Simulation summary

| formula | system | functional | charge on each NH$_2$ unit by Hirshfeld partitioning [e] | ρ$_{spin}$ per NH$_2$ group (Hirshfeld) |
|---|---|---|---|---|
| gaseous N2H4⁺ | doublet, cation of: hydrazine | ωB97X-D3(BJ) | 0.50 | 0.50 |